First-principles data

- NbBi₆O₁₂(0001) slab (R3̄): DFT (r2SCAN) (remark: perhaps lowered by a distortion) surface formation energy 0.38 J m⁻²
- Ti₂ON (R3̄m): DFT (r2SCAN) theoretical density 5.39 g/cc, E_compound − E_competing phases 39 meV/atom, cohesive energy Ec 6.58 eV atom⁻¹, N(EF) 0.41 per eV per atom
- Y₂CaO₂(103) slab (I4/mmm): DFT (PBEsol) WF 2.94 eV
- α-V₂CoO₆: r²SCAN+U theoretical band gap 2.38 eV
- Ga₆Co₅ (Immm), gap: HSE06: Meep, on PBEsol reticle-induced offset in best focus between two pitches 7.0 nm, dense-line contrast of the mask 92.8 %
- MnP-type ZrTe: DFT (r2SCAN) attenuation length at a wavelength of 30.4 nm from time-dependent DFT 14.3 nm, attenuation length at a wavelength of 58.4 nm from time-dependent DFT 47.2 nm, reflectance at a wavelength of 30.4 nm from time-dependent density functional theory 1.16 %, reflectance at a wavelength of 58.4 nm from time-dependent density functional theory 4.8 %
- Cs₃P₂ (C2/c): HSEsol maximum on-site magnetic moment 0.14 Bohr magnetons, saturation magnetisation μ_0M_s 0.06 T
- InCd₂CuS₄ (I4̄2m): r²SCAN+rVV10 volume 22.9 Å³ per atom